Simulation summary

Within DFT (PBEsol), an intermetallic LiIr(11-20) slab (P-6m2) (film 5.3 angstroms in thickness) is found to have a work function of 3.99 eV.
Within HSE06 hybrid DFT, a 2D sheet of Sn3HfTe4S4 (remark: doubtful: this k-mesh is coarse for a metal) is found to have a work function of 5.40 eV.